First-principles data

Sn8Ge3Si5 (Pm), As substituting for Sn (site 2 of 8), 1 in 16 by HSE06 -> density of states within about 0.4 eV of the Fermi energy 0.143 states/eV per atom
Pt2B (P63/mmc), platinum-site lithium, with 25% lithium by r²SCAN -> density of states within about 0.4 eV of the Fermi energy 0.373 states/eV per atom
AgAuS2 (P21/c), Se substituting for S (3-fold site), 12.5% Se by PBEsol -> computed HOMO-LUMO gap 0.000 eV, computed largest E_g near the Fermi energy 0.327 eV
La2Sb (I4/mmm), (100) slab, film 9.1 angstroms in thickness by r²SCAN -> average distance from each atom to its closest neighbor 3.257 Å, distance between the top and bottom atomic planes of the slab 7.457 Å, smallest interatomic separation 3.165 Å
NaRuPb2O6 (P21/c) by r²SCAN -> density of states within about 0.4 eV of the Fermi energy 0.210 states/eV per atom, spin polarization near the Fermi level -0.77 %, largest atomic spin magnetic moment 1.205 μB
K2NbSnO6 (Fm-3m), neutral niobium-on-tin antisite, 40-atom supercell by HSEsol -> density of states within about 0.4 eV of the Fermi energy 0.349 states/eV per atom
MgB (R-3m) by HISS -> density of states within about 0.2 eV of the Fermi energy 0.164 states/eV per atom, average Fermi velocity 8.880 10⁵ m/s
Si6C5Ge (Pm), neutral carbon monovacancy (site 3 of 5), 24-atom supercell, elemental reference states by LDA (remark: doubtful: it includes the strain energy of another functional's geometry) -> defect formation enthalpy ΔH_f 3.19 eV
SrYO4 (C2/m) by r²SCAN -> ΔH_f -2.52 eV per atom
1T-tantalum(IV) sulfide by r2SCAN+rVV10+SOC -> density of states within about 0.4 eV of the Fermi energy 0.463 states/eV per atom
Sc2Te3 (scandium(III) telluride) (P21/m), (010) slab, film 10.1 angstroms in thickness by r²SCAN -> CBM depth below vacuum 4.47 eV
Sc4RhCo2Zn (R-3m) by PET-OMat-S (machine-learned potential) -> ΔH_f -0.50 eV per atom
epsilon-tantalum mononitride (P-62m), tantalum-site bismuth (6-fold site), 1 out of 18 by vdW-DF-C09 -> density of states within about 0.4 eV of the Fermi energy 0.144 states/eV per atom
Y4RuCu2Zn (R-3m), (11-20) slab, film 7.3 angstroms in thickness by PBEsol -> density of states within about 0.2 eV of the Fermi energy 0.790 states/eV per atom
PdGaO2 (R-3m), (11-20) surface, 5.9 Å film by HSE06 -> CBM depth below vacuum 4.62 eV
Ti4CoCu3 (I4mm), neutral titanium monovacancy (site 1 of 3), 32-atom supercell by r²SCAN -> density of states within about 0.4 eV of the Fermi energy 0.923 states/eV per atom